Calculated properties

At the RPBE//rev-vdW-DF2 level, SiHCl₃ adsorbed at 5.7 Cl nm⁻² precoverage on the Ni-terminated δ-Ni₂Si(100) surface (axes b<a<c) (lateral cell area: 1.05 nm²) (remark: the same calculation in rev-vdW-DF2 missed its lab check on clean surfaces) shows an adsorbate binding energy (negative = attractive) of 0.47 eV.
According to PBEsol ΔSCF on r2SCAN+rVV10 geometries, an N atom (in C8H24N4Zr; bonded to 2 C and Zr, and to Si of the surface; one of 2 alike) of reacted Zr(NMe2)4 (split into C4H12F2N2Zr (with F2 from the slab, with no bond to the surface) and 2 × C2H6N (on Si)) on Si(100)-(2×1) with the dangling bond of every dimer atom saturated by one F (surface coverage 0.85 nm⁻²) (remark: its lab check passed, but had no case like this; other products may be lower) has a N 1s core-level binding energy (CLBE, from the surface's pre-adsorption vacuum level, aligned to one measured peak) of 404.53 eV.